Calculated properties

| formula | space group | case | theory | remark | result |
|---|---|---|---|---|---|
| Cu | Fm-3m | substitutional-interstitial Ni-H pair (Ni on the Cu site), 108-site supercell, 3.14 Å apart, sharing 3 host neighbours, H beside 6 Cu | PBEsol on rescaled r2SCAN geometries | not checked against measurements | binding energy (positive if they attract) -0.026 eV |
| Ru | P63/mmc | substitutional-interstitial Si-N pair (Si on the Ru site), 96-site supercell | r2SCAN meta-GGA | not checked against measurements; the interaction reaches far, so further shells and periodic images may matter | binding energy (of the most stable configuration found, positive if they attract) 0.495 eV |
| one cesium atom on free-standing monolayer 1H-WSe2 with a vacancy of one tungsten and all its six selenium neighbours | - | - | r2SCAN+rVV10 | this method missed its lab check; the empty opening is metastable | binding energy (at its deepest site, against the free atom, positive if bound) 3.73 eV; energy relative to the free atom (at the transition state for passing through) -2.41 eV; energy relative to bulk Cs (at its deepest site) -2.95 eV; energy relative to bulk Cs (at the transition state for passing through) -1.63 eV; energy relative to an adatom on the pristine sheet (at its deepest site) -2.26 eV; energy relative to an adatom on the pristine sheet (at the transition state for passing through) -0.95 eV |
| one C atom on free-standing monolayer h-BN with a four-atom hole (one N and its three neighbours) whose 6 rim atoms are replaced by O | - | - | rev-vdW-DF2 on r2SCAN+rVV10 geometries | barely checked against measurements; the atom pulls one of the sheet's from its place | binding energy (at its deepest site, against the free atom, positive if bound) 3.89 eV; energy relative to an adatom on the pristine sheet (at its deepest site) -2.75 eV |